Crystal, Symmetry, Case, Method, Remark, Result
"aqueous cleavage of the Si-O bond of Si(CH3)-O at a corner of the cage Si4O6, whose other corners bear H (a cluster model of a low-k organosilicate) by OH⁻", -, "3 additional explicit water molecules, 1 M etchant, associative mechanism", LC-ωPBE-D3(BJ)/SMD//B3LYP-D4, this method missed its lab check, "ΔG_RC relative to isolated reactants (T = 25 °C) 41.2 kJ/mol; relative Gibbs energy of TS1 (Si-O formation, 25 °C, separated reactants taken as zero) 57.4 kJ/mol; Gibbs free energy of the intermediate (adduct) relative to the separated reactants at 25 °C 10.5 kJ/mol; Gibbs energy at 25 °C of the second transition state, where the silicon–oxygen bond breaks, referenced to infinitely separated reactants 13.7 kJ/mol; product-complex free energy at 25 °C, referenced to the free reactants -74.5 kJ/mol"
unsupported 12-cation-layer HfO2 (101) slab cleaved from the centrosymmetric orthorhombic Pbcn phase, -, "4.9 x 5.7 x 5.2 Å reference cell for hkl, uncovered surfaces", r²SCAN+rVV10, the same calculation in HSE06 missed its lab check; the k-mesh can miss a band edge, ionization energy (IE) from the bulk VBM to the mean vacuum level of the two faces 7.27 eV
InP(110) clean surface, -, "reaction Hf(NMe2)4 → Hf(NMe2)3* + NMe2* (dissociative adsorption), 1.47 nm² slab cell", r²SCAN+rVV10, not checked against measurements, "adsorption energy prior to reaction, negative for binding -2.12 eV; E(product) − E(separated reactants) -1.10 eV; ΔE_rxn from the separated reactants to the product, at the most favourable site found -1.53 eV"
wurtzite zinc oxide, -, "oxygen–zinc divacancy, charge +1, spin 1/2, about C1 symmetry, nucleus: Zn with 4 O at 1.93 to 2.00 Å, 2.0 Å from the atom with the most spin, the lower in isotropic coupling's size of 2 such", r²SCAN on HSE06 geometries, -, quadrupole coupling constant of ⁶⁷Zn 14.0 MHz; Voronoi spin population of the atom 0.010 electrons
Pt (platinum), "Fm-3m, no. 225", "kink on the close-packed B-type step (triangular microfacet) on the (111) surface, unreconstructed, from vicinal (17 19 9), kink spacing 12.5 Å, terrace width 8.0 Å, averaged over Pt atoms with coordination number 7 (cutoff 3.32 Å)", PBEsol, -, displacement Δz from the ideal bulk site along the outward normal of the vicinal surface -0.19 angstrom; mean bond-length relaxation (d − d_bulk)/d_bulk -2.7 %; mean energy of the filled d states (E_F set to zero) -2.69 eV
4H-silicon carbide, "P6_3mc, no. 186", "B atom occupying a Si lattice site neighboring a F interstitial defect, most stable geometry for each charge state", r2SCAN, the pair may not be bound; its two charges lie on unlike sites or axes; not checked against measurements, "(0/2-) charge transition level above the VBM 1.74 eV; dε(0/-2)/dP, referenced to the VBM -2 meV/GPa; pressure coefficient of the energy separation from the (0/-2) level up to the CBM 4 meV/GPa"
dimerized Si(100)-(2×1) with one terminal Si-Cl bond per dimer atom, -, "etch step (*Si)2SiCl2 + H2O(g) → (*Si)SiCl2(OH) + *SiH (H2O breaking the Si-Si back bond; once the site has reacted with 1 Cl2), periodic slab with a lateral area of 1.18 nm²", HSE06-D3(BJ)//r²SCAN+rVV10 with a ωB97M-V cluster correction, r2SCAN+rVV10 missed its lab check on barriers; includes the strain of a crowded layer, "activation energy from the adsorbed state 0.31 eV; transition-state energy minus the sum of the isolated reactant energies 0.17 eV; backward activation energy E_a,b 1.83 eV; overall barrier height (largest energy of any state relative to any preceding state) 0.31 eV"
gaseous Al(CH2CHCH2)(C2H5)2, -, "N2 bath gas at 100 Pa, reactant at 10 Pa", unimolecular rate theory on r²SCAN-D4//PBE0-D3(BJ), the same calculation in ωB97M-V missed its lab check on main-group rates, "upper bound on the total one-step unimolecular decomposition rate constant, as log10(k/s⁻¹), at 100 °C -5.2; upper bound on the total one-step unimolecular decomposition rate constant, as log10(k/s⁻¹), at 200 °C -1.4; upper bound on the total one-step unimolecular decomposition rate constant, as log10(k/s⁻¹), at 300 °C 1.1; upper bound on the total one-step unimolecular decomposition rate constant, as log10(k/s⁻¹), at 400 °C 2.9; lower bound on the temperature at which the total one-step unimolecular decomposition rate reaches 0.01 s⁻¹ 180 °C"
HCHO* → HCO* + H* on the Si-terminated C54-TiSi2(111) surface, -, -, optB88-vdW//rev-vdW-DF2, the same calculation in rev-vdW-DF2 missed its lab check, "E_TS − E_IS, with the adsorbed reactant as initial state 0.99 eV; apparent activation barrier, referenced to the gas-phase reactant -0.54 eV"
an adlayer of CO on Ir(111), -, 1.03 nm² cell, rev-vdW-DF2, -, Φ(θ = 13.6 nm⁻²) 6.37 eV; mean Bader charge per adsorbate at 13.6 per nm² -0.13 e; Φ(θ = 15.5 nm⁻²) 6.28 eV; mean Bader charge per adsorbate at 15.5 per nm² -0.12 e
diamond-cubic germanium, -, "B substitutional, charge state -1, free-carrier scattering neglected, defect concentration 1 × 10²⁰ cm⁻³", HSE06 (partly with r²SCAN force constants) + T-matrix and Boltzmann transport, "the same calculation in r2SCAN missed its lab check on dopants that give free carriers; from a small supercell, whose images affect the defect strongly", lattice thermal conductivity at 300 K with a boundary scattering length of 20 nm 7.30 W m-1 K-1; lattice thermal conductivity at 300 K with a boundary scattering length of 100 nm 15.2 W m-1 K-1; lattice thermal conductivity at 300 K with a boundary scattering length of 1000 nm 28.5 W m-1 K-1
"hydroxylated (101) surface of α-cristobalite SiO2, 4.9 OH nm⁻², all single silanols", -, "reaction O-H* + Cu(dmap)2 → O-Cu(dmap)* + Hdmap (first ligand exchange; dmap = 1-dimethylamino-2-propoxo), 1.63 nm² slab cell", transition-state theory on RPBE//r²SCAN+rVV10, r2SCAN+rVV10 missed its lab check on barriers; the products lie above the transition state, "base-10 logarithm of the rate constant (s⁻¹) at 100 °C, with the adsorbed state as the initial state 10.6"
Zr3Al, Pm-3m, Al on Zr's site, PBEsol + defect scattering theory, not checked against measurements, Δρ_0/c in the dilute limit 31.5 μΩ cm per at.%
the gas-phase insertion Zn(CH3)2 + SiF2 → Zn(SiF2CH3)(CH3), -, -, r²SCAN-D4//ωB97X-D3(BJ), -, H(products) − H(reactants) at 298 K -183.5 kJ/mol
amorphous indium-gallium oxide (3:1 In:Ga), -, "In atom (bonded to 6 O at 2.04 to 2.36 Å), melt-quench model no. 1, without defects", r²SCAN with semicore states, "such values missed their lab check, which had only other elements; a learned potential made the glass", C_Q(¹¹⁵In) -341 MHz
Pt_i in amorphous Ta36Si14N50, -, "relaxed from the largest voids, site-averaged", RPBE on r²SCAN geometries, not checked against measurements; a learned potential made the glass; the glass settled further at some sites, formation energy with μ_Pt = E(bulk Pt) 0.34 eV